Calculated properties

According to r2SCAN on HSE06 geometries, the beryllium-lithium pair (Be_Ga–Li_i) in monoclinic Ga2O3 (charge +1, spin 1/2, on the Ga site with 4 O at a mean 1.84 Å, about Cs symmetry, nucleus: Ga with 6 O at 1.91 to 2.08 Å, 2.08 Å from the atom with the most spin, mean of 2 alike) has a quadrupole coupling eQVzz/h of ⁶⁹Ga of -10.1 MHz and a net spin on the atom (in its Voronoi cell) of -0.006 electrons.
According to DD-PBE0 on HSE06 geometries, the fluorine-fluorine pair (FN–FN) in wurtzite GaN in P6_3mc, #186 (charge +1, spin 1/2, about C1 symmetry, nucleus: Ga with 3 N at 1.95 to 1.99 Å, with the most spin) (remark: this charge is never the stable one) has a quadrupole coupling eQVzz/h of ⁶⁹Ga of 23.8 MHz and a net spin on the atom (in its Voronoi cell) of 0.216 electrons.